First-principles data

hexagonal La2O3 (space group P-3m1), Sb on La's site, net spin 1 μB at charge -1 and 0 μB at charge -2, in a metastable form at charge -2 by HISS (remark: one charge is never the lowest (negative U); the host also self-traps holes; such values missed their lab check) -> emission width at 0 K (hole capture at charge -2) 0.46 eV
cubic yttrium oxide (space group Ia-3), F replacing O, total magnetic moment 1 μB for q = 0 and 0 μB for q = -1, metastable configuration at q = -1 by DD-r²SCAN (remark: a lower electronic state was found; the host also self-traps holes; such values missed their lab check) -> emission width at 0 K (hole capture at charge -1) 0.50 eV